{"formula": "otherwise hydrogen-covered (110) surface of silicon", "case": "reaction F* + H* → HF(g) (recombinative desorption) at two bonded surface atoms (Si-F and Ge-H), 1.25 nm² supercell", "xc": "HSE06-D3(BJ)//r2SCAN+rVV10", "remark": "r2SCAN+rVV10 missed its lab check on barriers", "activation energy Ea [eV]": 2.79, "ΔE‡_rev (adsorbed products → TS) [eV]": 0.30, "effective barrier with desorption included (largest climb from any state to a later one along the reaction path) [eV]": 2.79}